Computed values

Compound; Theory; Remark; Eth (thermochemical, 0 K) [eV]
gas-phase dissociative ionization e⁻ + La(NH2)(OiPr)2 → La(OiPr)2 + NH2⁺ + 2 e⁻; PBE0-D3(BJ)//ωB97X-D3(BJ); not checked against measurements; 14.78
gas-phase dissociative electron attachment e⁻ + Mg(NHMe)(NEtMe) → Mg(NHMe) + NEtMe⁻; ωB97M-V//ωB97X-D3(BJ); not checked against measurements; 2.43
gas-phase ion-pair formation e⁻ + NbMe5 → NbMe4⁺ + CH3⁻ + e⁻; CCSD(T)//ωB97X-D3(BJ); not checked against measurements; 8.15
gas-phase ion-pair formation e⁻ + PMe2(OSiMe3) → PMe(OSiMe3)⁺ + CH3⁻ + e⁻; CCSD(T)//ωB97X-D3(BJ); not checked against measurements; 9.85